DFT results

compound & case & method & remark & F 1s binding energy (referenced to the vacuum level of the adsorbate-free surface, calibrated to one measured line) [eV] \\
\hline
(1̄11) face of monoclinic-phase HfO₂ hydroxylated to 2.3 terminal and 2.3 bridging OH nm⁻² with 2.3 coadsorbed H₂O nm⁻² & F atom (bonded to Hf of the surface; accepting an H bond from O) of reacted XeF2 (split into Xe (with no bond to the surface) and 2 × F (on Hf)), coverage 0.76 per nm² & PBEsol ΔSCF on r2SCAN+rVV10 geometries & its lab check passed, but had no case like this; other products may be lower & 688.51 \\
AlN(10-10), with one F on each top Al and one H on each top N & surface F atom (bonded to Si of the adsorbate; accepting an H bond from N; 0.9 Å above the adsorbate-free surface's top heavy atom) beside reacted SiH2Cl2 (split into ClFH2Si (with F from the slab, with no bond to the surface) and Cl (on Al)), coverage 1.08 per nm² & r2SCAN ΔSCF on r2SCAN+rVV10 geometries & its lab check passed, but had no case like this; other products may be lower & 692.96 \\